First-principles data

PBE run on cubic NaPd (#221) finished: net magnetization = 0.00 μ_B/atom
r²SCAN run on LuAlB2O6 (C2/c) finished: net magnetization = 0.00 μ_B/atom
r²SCAN run on Ga5Al(BO3)6 (P-3) finished: net magnetization = 0.00 μ_B/atom
r2SCAN+rVV10 run on tetragonal ZrSiO₄ (#141) finished: net magnetization = 0.00 μ_B/atom
r²SCAN run on IrCu7 (Fm-3m) finished: net magnetization = 0.00 μ_B/atom
r2SCAN+rVV10 run on orthorhombic YInF₆ (#31) finished: net magnetization = 0.00 μ_B/atom
r²SCAN run on hexagonal ErThAl₄ (#191) (remark: 4f moments left out) finished: net magnetization = 0.00 μ_B/atom
r²SCAN run on rhombohedral MgCN₂ (#166) finished: net magnetization = 0.00 μ_B/atom
r2SCAN+D4 run on 2H-CdI₂ finished: net magnetization = 0.00 μ_B/atom
r²SCAN run on L12 Pd₃Sn (#221) finished: net magnetization = 0.00 μ_B/atom
PBE run on rhombohedral LaYNi₃ (#166) finished: net magnetization = 0.00 μ_B/atom
HSE06+D3 run on monoclinic TlAlSe₂ (#12) finished: net magnetization = 0.00 μ_B/atom
r²SCAN run on Rh2HfSn (Fm-3m) finished: net magnetization = 0.00 μ_B/atom
r²SCAN run on Mg3Pd2Au (Cmmm) finished: net magnetization = 0.00 μ_B/atom
r²SCAN run on A15 Ta₃Sn finished: net magnetization = 0.00 μ_B/atom
PBE run on HfSiTe (Cmcm) finished: net magnetization = 0.00 μ_B/atom
r²SCAN run on tetragonal Pd₂Bi (#139) finished: net magnetization = 0.00 μ_B/atom
PBE run on Rh2Ga3 (P-3m1) finished: net magnetization = 0.00 μ_B/atom
r²SCAN run on orthorhombic BaLuPt₂ (#59) finished: net magnetization = 0.00 μ_B/atom
r²SCAN run on orthorhombic BaRuGe (#63) finished: net magnetization = 0.00 μ_B/atom
r2SCAN+rVV10 run on tetragonal Bi₂OS₂ (#129) finished: net magnetization = 0.00 μ_B/atom
r²SCAN run on cubic Sc2O3 (Ia-3) finished: net magnetization = 0.00 μ_B/atom
r²SCAN run on Mn4Al5Sn (P4/nmm) finished: net magnetization = 0.00 μ_B/atom
r²SCAN run on orthorhombic NpBi₂ (#65) finished: net magnetization = 0.00 μ_B/atom
r²SCAN run on orthorhombic LaAl₁₁SiO₁₇N₂ (#36) finished: net magnetization = 0.00 μ_B/atom
r²SCAN run on rhombohedral Bi₂GeTe₄ (#166) finished: net magnetization = 0.00 μ_B/atom
r²SCAN run on AlB2-type ThAl₂ finished: net magnetization = 0.00 μ_B/atom
r²SCAN run on InAlS3 (Cc) finished: net magnetization = 0.00 μ_B/atom
r²SCAN run on orthorhombic CaIr₃P₂ (#74) finished: net magnetization = 0.00 μ_B/atom
r²SCAN run on tetragonal AuZr₆N₄ (#139) finished: net magnetization = 0.00 μ_B/atom
r²SCAN run on ZnSnF4 (C2/c) finished: net magnetization = 0.00 μ_B/atom
r²SCAN run on cubic Ra₂YTaO₆ (#225) finished: net magnetization = 0.00 μ_B/atom